{"compound": "MgZn2O3", "space_group": "P3m1", "method": "DFT-LDA", "remark": "doubtful: it includes the strain energy of another functional's geometry", "formation energy per atom [eV atom⁻¹]": -2.10}
{"compound": "Ba2RuTaO6", "space_group": "Fm-3m", "method": "GGA-PBE", "formation energy per atom [eV atom⁻¹]": -2.49}
{"compound": "Pt7Li", "space_group": "Fm-3m", "method": "r²SCAN+SOC", "formation energy per atom [eV atom⁻¹]": -0.25}
{"compound": "LuBiAl2O6", "space_group": "P4/mmm", "method": "DFT-LDA", "formation energy per atom [eV atom⁻¹]": -3.03}